r2SCAN+rVV10 predicts that a surface Si atom (bonded to 4 O, and to O of the adsorbate; 1.5 Å below the adsorbate-free surface's top heavy atom) beside intact adsorbed EtOH on dried amorphous SiO2, with strained, exposed Si and 1.4 free OH per nm² (coverage 0.69 per nm²) (remark: one small patch, and a learned potential made the glass; the surface is metastable, as it has a lower form) has a shortest bond length Si-O of 1.68 Å, a longest bond length Si-O of 1.74 Å and a bond length Si-O (to the adsorbate) of 1.83 Å.